Computed values

When Al₂Mo₃W₃(101̄0) [R32, no. 155] (8.1 Å film) is calculated with DFT (PBEsol), the density of states within about 0.2 eV of the Fermi energy is 0.900 states/eV per atom. We ran DFT (r2SCAN) on a 2D sheet of CrInS₃ and found that its electron affinity χ is 5.0 eV. We ran mTASK on Mo3Si4 [I4/mmm] and found that its density of states within about 0.4 eV of the Fermi energy is 0.235 states/eV per atom. When Ti6CON [P42nm] is calculated with hybrid DFT (HSE06), the formation energy is -1.4 eV per atom. When PbNiF₆(101̄0) [R3̄, no. 148] (6.0 Å film) is calculated with PBEsol+DMFT, the largest paramagnetic-state d-shell local moment at long times is 1.935 μ_B and the largest instantaneous d-shell magnetic moment is 1.953 μ_B. We ran DFT (PBEsol) on the (010) surface of Bi4S5Se [C2/m] (8.1 Å film) and found that its specific surface energy is 0.3 J/m^2. When Ir substituting for Si in TaSi2 [P3112] (1 in 18) is calculated with DFT (PBEsol), the energy of substitution is 1.3 eV. We ran hybrid DFT (HSE06) on the (11-20) surface of RbNaTlBi [R3m] (5.3 Å film) and found that its VBM depth below vacuum is 2.6 eV.